crystal, symmetry, case, method, ΔHf (EF = E_VBM + Eg/2) [eV]
CdCu₂GeSe₂S₂, "Fmm2, no. 42", "V_Cu, at the allowed chemical potentials that minimize its formation energy", r2SCAN with HSE06 band edges, 0.30